Computed values

## amorphous AlF3, reaction Al* + F* + Zn(C2H5)2(g) → Al(C2H5)* + ZnF(C2H5)(g) at a top Al atom (originally bonded to 5 F), 1.39 nm² cell
r²SCAN+rVV10 results
remark: not checked against measurements; one site of one small amorphous model
ligand-uptake reaction energy: 0.69 eV